Calculated properties

Si$_{2}$H$_{6}$* dissociation to SiH$_{3}$SiH$_{2}$* and H* on the Co/Si-terminated CoSi(100) surface at a preadsorbed PF$_{3}$ coverage of 4.3 nm⁻², simulation cell of 1.17 nm² in the surface plane; RPBE//rev-vdW-DF2 (remark: not checked against measurements); reaction energy with each species adsorbed separately: 0.27 eV